DFT results

Task: estimate the r²SCAN result for Se substituting for Ge in ilmenite-type ZnGeO3 in R-3 (1 in 8).
Answer: computed largest E_g near the Fermi energy 2.299 eV and computed HOMO-LUMO gap 2.299 eV

Q: What does r²SCAN give for Co4PdPt4Ni4 in I4/m (remark: doubtful: it includes the strain energy of another functional's geometry)?
A: The formation energy is -0.08 eV atom⁻¹.

Task: estimate the PET-OMAD-S (machine-learned potential) result for Ti4Ag4Cu4AlGa3 in P-43m, cubic.
Answer: formation energy -0.14 eV atom⁻¹

Task: estimate the PBEsol result for NiAs-type TiSe(11-20) surface (10.1 Å thick film).
Answer: work function 3.84 eV

Q: What does r²SCAN give for the (010) surface of Co2AgCu2Al5 in Cm (6.0 Å film)?
A: The surface energy per unit area is 1.63 J m-2.

Q: What does r²SCAN+rVV10 give for a neutral aluminum-site vacancy (next to 10 Al and 2 Ti) in TiAl7 in Fm-3m, cubic (Ti-rich case, periodic cell with 32 atoms) (remark: doubtful: it includes the strain energy of another functional's geometry)?
A: The formation energy is 0.83 eV.

Task: estimate the MS0 result for BaCuSi in P-6m2, hexagonal.
Answer: electronic DOS in a window of about ±0.4 eV centered on the Fermi energy 0.645 states/eV per atom

Q: What does HSE06 give for K2ZrCl4Br2 in I4/m, tetragonal?
A: The density is 2.733 g/cm3, the mean nearest-neighbour distance is 2.688 Å, the length of lattice vector a is 7.299 Å, the length of lattice vector c is 10.74 Å and the average distance between K and its 12 nearest neighbours is 3.725 Å.

Task: estimate the r²SCAN+SOC result for MnIr4 in I4/m, tetragonal (remark: not the ground state).
Answer: electronic DOS in a window of about ±0.2 eV centered on the Fermi energy 0.786 states/eV per atom, highest spin moment of any atom 3.576 μ_B and maximum absolute site-resolved orbital moment m_orb 0.082 μ_B

Q: What does HSE06 give for HfZr3VN5 in I4mm, tetragonal (remark: not the ground state; doubtful: it includes the strain energy of another functional's geometry)?
A: The formation energy is -1.74 eV atom⁻¹.

Q: What does r²SCAN give for Sc3HfCu2 in P4/mmm, tetragonal?
A: The length of lattice vector a is 3.218 Å and the length of lattice vector c is 11.03 Å.

Task: estimate the OFR2 result for a neutral yttrium-site vacancy in YScTl2Te4 in P2/m, monoclinic (32-atom cell, chemical potentials of the pure elements) (remark: doubtful: it includes the strain energy of another functional's geometry).
Answer: formation energy 5.91 eV

Q: What does MS-B86bl give for Ag3SF2(010) surface in Immm, orthorhombic (9.8 Å thick film) (remark: doubtful: it includes the strain energy of another functional's geometry)?
A: The surface energy per unit area is 0.14 J m-2.

Q: What does HSE06 give for a neutral Al-on-In antisite in InAl3N4 in P21 (32-atom cell)?
A: The computed largest E_g near the Fermi energy is 4.035 eV and the computed HOMO-LUMO gap is 4.035 eV.

Task: estimate the r²SCAN+SOC result for gallium replacing germanium (site 1 of 8) in TaNb2MoGe8 in Pm, monoclinic (site fraction 1/16) (remark: doubtful: it includes the strain energy of another functional's geometry).
Answer: substitution energy 0.57 eV

Q: What does PBEsol give for AlSn4(001) surface in Ccce, orthorhombic (13.2 Å thick film)?
A: The computed band gap is 0.00 eV.

Task: estimate the HSE06 result for a sheet of V2Te3.
Answer: electronic DOS in a window of about ±0.4 eV centered on the Fermi energy 0.294 states/eV per atom

Task: estimate the HSE06 result for In2SnO5(001) surface in Cmcm, orthorhombic (5.2 Å thick film).
Answer: mean nearest-neighbour distance 2.017 Å, vertical distance between the film's topmost and bottommost nuclei 3.243 Å and shortest interatomic distance 1.965 Å

Task: estimate the r²SCAN result for a neutral oxygen-site vacancy in TlCrC2O6 in R-3, rhombohedral (simulation box of 30 atoms).
Answer: average outward displacement of the defect's nearest neighbors -0.337 Å and maximum host-atom displacement 0.510 Å

Task: estimate the r²SCAN result for a (001) film of YRuSn2 (about 11 Å thick (on the ordered crystal's own axes)).
Answer: work function 4.15 eV

Q: What does WC give for Cs2MnCl4Br2 in I4/mmm, tetragonal?
A: The net spin moment is 0.33 μB/atom.

Q: What does PBEsol give for Na3Ca2TaO6(001) surface in Fddd, orthorhombic (9.8 Å thick film)?
A: The electron affinity is 1.02 eV.

Q: What does r²SCAN give for La2SnO5 in Pbam, orthorhombic?
A: The bulk modulus B_0 is 160 GPa.

Q: What does r²SCAN give for a neutral P vacancy in Ca2Rh3P in R-3m (24-atom cell)?
A: The average outward displacement of the defect's nearest neighbors is 0.121 Å and the maximum host-atom displacement is 0.183 Å.